Simulation summary

[r²SCAN+rVV10] Co7Ni2 [P-31m], neutral Co vacancy (next to 6 Co and 6 Ni), 27-atom cell, Ni-rich: E_f = 2.06 eV